DFT results

Formula; Space group; Case; measured; Functional; Remark; Result
SiC; P-3m1; -; SiC (4H, P63mc): band gap 3.3 eV (indirect); HSE06 hybrid DFT; -; calculated bandgap energy 1.05 eV
Re2PS4I2; P-1; -; -; HSE06 hybrid DFT; -; calculated bandgap energy 1.95 eV
BaAgTiTaO6; F-43m; (211) surface; -; r2SCAN meta-GGA; may be polar; γ_surf 1.97 J m-2
B2BiAs; P-4m2; temperature: 300; -; r²SCAN+rVV10; -; κ_L,c(300 K) from DFT (r2SCAN) + phonon BTE 85.89 W/m·K
Si2O3Br2; C2; -; -; HSE06 hybrid DFT; -; calculated bandgap energy 5.92 eV
IrSi4As2; Cm; -; -; r2SCAN meta-GGA; -; "ρ_calc 5.88 g/cm3; cohesive energy per atom 4.68 eV atom⁻¹; Fermi-level density of states 0.51 per eV per atom"
GaTi4N2; Cmcm; -; -; linear response in r²SCAN; -; total EPC strength 0.31
ScNiO3; P2_1/c; double counting: following, bands: r2scan, kelvin: 600, wavelength: 633; -; r²SCAN+DMFT at 600 K with no U on the anions, paramagnetic, at long wavelengths; -; zero-frequency electronic refractive index n(0) within DMFT 3.52
Sn2In3Au3Pt2Zr5; Imm2; (051) facet; -; r2SCAN meta-GGA; -; γ_surf 1.53 J m-2
MoMgO4; P-1; -; MoMgO4 (C2/m): formation enthalpy -1400.1 kJ/mol (298 K); r2SCAN meta-GGA; -; formation energy per atom -2.47 eV atom⁻¹
LiAlGe; F-43m; -; -; r2SCAN meta-GGA; -; magnetic moment 0.00 μ_B/atom
Cu2ThP2; P-3m1; -; -; r2SCAN meta-GGA; -; compression modulus 117 GPa
InZnNS; R3m; -; -; r²SCAN+rVV10; -; compression modulus 109 GPa
LaSiAs2P; P2_1; -; -; r²SCAN0; -; "calculated direct band gap 1.61 eV; ρ_calc 4.94 g/cm3; signed distance to the hull of all other phases (positive above) -36 meV per atom"
B5PS; P6_3mc; -; -; MPB, on r²SCAN with the gap of HSE06; -; shortest anomalous-dispersion wavelength λ_min of a waveguide 601 nm
Al3GaN4; Pm; -; -; r2SCAN meta-GGA; -; average volume per atom 10.7 A^3/atom
ErHPo; P-6m2; -; -; HSE06 hybrid DFT; 4f levels left out; calculated direct band gap 2.20 eV
β-brass (ZnCu); -; -; resistivity 6 μΩ cm (298 K); DFT (PBEsol); -; electron-phonon resistivity at 300 K 4.3 μΩ cm
CaSn4Te5; I4/mmm; -; -; r²SCAN+rVV10; -; average volume per atom 31.9 A^3/atom
ReWV2; Fm-3m; spin-orbit: if heavy; -; the Boltzmann equation for a metal (on r²SCAN's electron-phonon coupling, with PBEsol's spin-orbit correction); -; "electron-phonon resistivity ρ_e-ph at room temperature 4.84 μΩ cm; phonon-limited resistivity at room temperature along the most conductive direction (r2SCAN, with any spin-orbit correction) 4.84 μΩ cm; resistivity along the most resistive direction divided by that along the least resistive (r²SCAN, any spin-orbit correction included) 1.00; r2SCAN electron mean free path at room temperature, including any spin-orbit correction 21.9 nm; electron Drude lifetime τ_D at room temperature from r2SCAN, with spin–orbit correction if any 24.4 fs; electrical resistivity of a square nanowire 8 nm wide at room temperature (r2SCAN, with any SOC correction) 19.4 μΩ cm"
IrSbS3; Pnma; -; -; r2SCAN meta-GGA; -; compression modulus 56 GPa
Ti3ON; R-3; (2-1-13) facet; -; r2SCAN meta-GGA; -; γ_surf 2.02 J m-2
TaBi6O12; R-3; -; -; r²SCAN+rVV10; -; magnetic moment 0.00 μ_B/atom
Ba10HgPtV6O24; P3m1; -; -; r²SCAN+U; -; average volume per atom 17.2 A^3/atom